DFT results

Within DFT-PBE, N substituting for O (4-fold site) in Pt3PO4F3 (space group R3) (12.5% N) is found to have a total magnetic moment per cell of 1 μB and a maximum site-projected spin moment of 0.100 μB.
osbornite (NTi) was studied in DFT-PBEsol, where its lattice parameter a equals 4.204 Å, its crystallographic density D_x equals 5.529 g/cm3, its average nearest-neighbor distance equals 2.102 Å and its separation of the closest pair of atoms equals 2.102 Å. In the lab, it shows a = 4.242 Å (X-ray diffraction) and a density of 5.4 g/cm³ (cubic, 293 K).
Bi substituting for Zr (site 2 of 2) in HfZr2TiN4 (space group Pmm2) (12.5% Bi) was studied in DFT-PBE, where its density of states N(E) averaged over approximately E_F ± 0.4 eV equals 0.351 states/eV per atom.
Ba2ClP (space group R-3m) was studied in DFT-PBEsol, where its calculated largest gap near E_F equals 1.038 eV and its calculated energy gap between occupied and unoccupied states equals 1.038 eV.
Sb substituting for Ta in a sheet of TaSe2 (14.3% Sb) was studied in revPBE, where its density of states N(E) averaged over approximately E_F ± 0.4 eV equals 0.434 states/eV per atom.
Within DFT-PBE, a (110)-oriented film of GaLi2PTe (film thickness ~10 Å, plane indexed on the ordered lattice, Cu replacing the outermost Li atoms) is found to have a work function Φ of 4.94 eV.
Within DFT-r2SCAN, the neutral aluminum self-interstitial (Al(i)) in intermetallic GaAlBi2 (space group P3m1) (36 atoms/cell) (remark: doubtful) is found to have a density of states N(E) averaged over approximately E_F ± 0.4 eV of 0.127 states/eV per atom.
monoclinic MoTe2 was studied in rev-vdW-DF2, where its density of states N(E) averaged over approximately E_F ± 0.4 eV equals 0.372 states/eV per atom.
A free-standing 2D crystal of SSe3Sn2 (space group Pm) (1 monolayer) was studied in PBEsol+D3, where its calculated E_gap equals 0.74 eV.
Within DFT-PBE, NbC (space group P-6m2) is found to have a calculated E_gap of 0.00 eV. Measurements on NbC (NaCl type, Fm-3m) find a band gap of 0 eV (a metal, no gap).
The (110) surface of L10 NiFe (space group P4/mmm) (10.7 Å film) was studied in DFT (LDA), where its density of states N(E) averaged over approximately E_F ± 0.2 eV equals 0.963 states/eV per atom and its maximum site-projected spin moment equals 2.880 μB.
Ge5Si (space group Imm2) was studied in DFT-PBE, where its lattice parameter a equals 4.042 Å, its cell length b equals 12.12 Å, its c lattice constant equals 5.707 Å, its crystallographic density D_x equals 4.650 g/cm3, its average nearest-neighbor distance equals 2.453 Å and its d_min (non-H atoms only) equals 2.432 Å.
The (110) surface plane of tantalum arsenide TaAs (space group I41md) (t_film = 7.3 Å) was studied in PW91, where its work function Φ equals 4.27 eV.
Within PET-OMat-S (machine-learned potential), FeHSe2 (space group Pnnm) is found to have a K_0 of 108 GPa.
The (100) surface plane of GeO4Si (space group Pmn21) (t_film = 4.2 Å) was studied in PET-MAD-S 1.6 (machine-learned potential), where its surface formation energy equals 2.40 J/m^2.
rock salt InN was studied in DFT-PBEsol, where its density of states N(E) averaged over approximately E_F ± 0.4 eV equals 0.174 states/eV per atom and its highest Γ-point phonon frequency of the simulation cell equals 479.0 cm^-1.
Within PBE+D3, a neutral Ge vacancy in Ge2SnSiO8 (space group Immm) (36-atom cell, from the pure elements) (remark: doubtful: it includes the strain energy of another functional's geometry) is found to have a formation energy E_f of 10.21 eV.
Within DFT-r2SCAN, Zn substituting for Si in Y2AlSi2 (space group C2/m) (1 in 14) is found to have a substitution energy E_sub of 1.00 eV.
Within rev-vdW-DF2, a sheet of CrBr3 (space group R-3) (1 layer) is found to have a maximum site-projected spin moment of 2.904 μB.
The (11-20) surface of Sn2GeSi (space group P3m1) (4.3 Å film, hydrogen-capped) was studied in DFT-PBEsol, where its valence band maximum below the vacuum level equals 5.32 eV.
intermetallic Hf3ZnCo2Ga3 (space group P-6) was studied in DFT (LDA), where its calculated E_gap equals 0.00 eV.
The (111) surface plane of vacancy-ordered double perovskite Br6Rb2Sn (t_film = 12.3 Å) was studied in WC, where its calculated E_g^dir equals 1.432 eV.
The (100) surface plane of intermetallic PtCu2 (space group P21/m) (t_film = 8.9 Å) was studied in DFT-r2SCAN, where its surface formation energy equals 1.89 J/m^2.
Within DFT-PBE, tetragonal As2BaFe2 (space group I4/mmm) (remark: doubtful) is found to have a density of states N(E) averaged over approximately E_F ± 0.2 eV of 0.653 states/eV per atom.
the lutetium cobalt ruthenium boride Lu2Co3Ru3B4 (space group Cmmm) was studied in DFT-r2SCAN, where its cell volume per atom equals 11.8 Å³/atom.
AgCl6CsRbSb (space group F-43m) was studied in DFT-r2SCAN (remark: doubtful: the cell and its end members may not have kept one structure), where its ΔH_mix relative to Cs2AgSbCl6 (Fm-3m) and Rb2AgSbCl6 (Fm-3m) equals 0.402 meV/atom.
A neutral vacant phosphorus site (Va(P)) (site 2 of 3) in a sheet of AsP (P-rich case, periodic cell with 36 atoms) was studied in DFT-PBE (remark: doubtful: it includes the strain energy of another functional's geometry), where its formation energy E_f equals 0.88 eV.
Within r²SCAN+rVV10, 4H-Se2Sn (with -3% equibiaxial strain applied parallel to (0001)) is found to have a calculated largest gap near E_F of 0.438 eV and a calculated energy gap between occupied and unoccupied states of 0.438 eV. Measurements on unstrained Se2Sn (CdI2 type (C6), P-3m1) find a band gap of 1.0 eV (indirect).
Within PET-OMat-S (machine-learned potential), In2PSb (space group P3m1) is found to have a softest optical mode frequency at q = 0 (negative if unstable) of 33.80 cm^-1.
Ge substituting for Al in RuAl (space group P4/mmm) (under -2.4% of biaxial strain in the (001) plane, 1 in 16) was studied in DFT-PBE (remark: doubtful: it includes the strain energy of another functional's geometry), where its substitution energy E_sub equals 0.63 eV.
Within DFT-PBE, a neutral Ru-on-Mn antisite in Be4MnRu (space group P63mc) (36-atom cell) is found to have a mean outward relaxation of the nearest neighbours around the defect of 0.005 Å and a max. displacement of host atoms of 0.035 Å.
A free-standing 2D crystal of Ga2SeTe (space group R3m) (3-layer slab) was studied in PET-MAD-S 1.6+D3(BJ) (machine-learned potential), where its cleaving energy equals 0.29 J/m^2.